DFT results

Calculations on the (110) surface of Gd5IrTe4 (space group I4/m) with r2SCAN+rVV10 yield an E_surf of 0.69 J/m^2. With r²SCAN, we obtain for the (11-3) surface of Th2HfTaON5 (space group Pc) an E_surf of 1.72 J/m^2. With r²SCAN, we obtain for the (110) surface of Y₇Ni₂₂ (space group Fm3̄m, #225) an E_surf of 1.82 J/m^2. With r²SCAN, we obtain for the (211) surface of aluminum fluoride (space group P4/nmm, #129) an E_surf of 1.17 J/m^2. With r²SCAN, we obtain for the (202̄1) surface of Zr₄W₃Mo₃Re₂ (space group P6̄m2, #187) an E_surf of 2.97 J/m^2. With r2SCAN+rVV10, we obtain for the (0001) surface of Ti2Nb21S43 (space group R3) an E_surf of 0.13 J/m^2. Calculations on the (100) surface of Cr3Si-type Mo₃Sn with r²SCAN yield an E_surf of 2.09 J/m^2. With r²SCAN, we obtain for the (112̄1) surface of ZrCu₂Zn₃ (space group P6/mmm, #191) an E_surf of 1.65 J/m^2.